DFT results

compound  system  theory  remark  result
the reaction CH3CH2CH2* → CH3CH2CH* + H* on Si-terminated hexagonal MoSi2(10-11)  -  harmonic transition-state theory on rev-vdW-DF2  this method missed its lab check on barriers  log10(k1/s⁻¹), forward step, T = 200 °C 5.9; log10(k1/s⁻¹), forward step, T = 300 °C 7.1; log10(k1/s⁻¹), forward step, T = 400 °C 7.9; log10 of the reverse rate constant in s⁻¹ at 300 °C, per site at unit coverages 5.6
the reaction Al(N(CH3)2)F* → Al(N(CH3)2)* + F* on Al-terminated γ-TiAl(110)  -  harmonic transition-state theory on RPBE//rev-vdW-DF2  -  log10(k1/s⁻¹), forward step, T = 200 °C 1.9; log10(k1/s⁻¹), forward step, T = 300 °C 3.7; log10(k1/s⁻¹), forward step, T = 400 °C 5.0; log10 of the reverse rate constant in s⁻¹ at 300 °C, per site at unit coverages 11.6
dissociation of Al(CH3)2ClI* into Al(CH3)2Cl* and I* on the Al-terminated θ-CuAl2(001) surface precovered with 8.2 Cl atoms/nm²  slab area 1.46 × 10⁻¹⁴ cm² per cell  harmonic transition-state theory on rev-vdW-DF2  this method missed its lab check on clean surfaces' barriers; the surface itself rearranges; the layer rearranges into a higher form than its reference, and a lower one may exist; only an estimate, as no saddle converged  log10(k1/s⁻¹), forward step, T = 200 °C 9.5; log10(k1/s⁻¹), forward step, T = 300 °C 10.2; log10(k1/s⁻¹), forward step, T = 400 °C 10.7; log10 of the reverse rate constant in s⁻¹ at 300 °C, per site at unit coverages 9.5
the reaction RhF2* + H* → RhF* + HF* on Al/Rh-terminated RhAl(110)  -  harmonic transition-state theory on optB88-vdW//rev-vdW-DF2  the same calculation in rev-vdW-DF2 missed its lab check on barriers; only an estimate, as no saddle converged; further bonds break past the saddle  log10 of the forward rate constant in s⁻¹ at 200 °C, per site at unit coverages -1.1; log10 of the forward rate constant in s⁻¹ at 300 °C, per site at unit coverages 1.6; log10 of the forward rate constant in s⁻¹ at 400 °C, per site at unit coverages 3.5; log10 of the reverse rate constant in s⁻¹ at 300 °C, per site at unit coverages 11.1